{"compound": "clean Cu(111) + 13.7 O/nm²", "system": "recoil ejection of Cu from the surface, kick along the outward normal to Cu, 4 Cu-Cu and 2 Cu-O bonds to the surface, 0.93 Å below the highest atom, 0.66 nm² cell at 0 K, one trajectory at 7.974 eV recoil", "method": "r2SCAN molecular dynamics", "vertical rise Δz of Cu at 10.49 fs [Å]": 0.50, "vertical rise Δz of Cu at 22.53 fs [Å]": 1.04, "vertical rise Δz of Cu at 35.57 fs [Å]": 1.57, "vertical rise Δz of Cu at 47.34 fs [Å]": 2.01, "vertical rise Δz of Cu at 62.7 fs [Å]": 2.55, "vertical rise Δz of Cu at 79.8 fs [Å]": 3.07}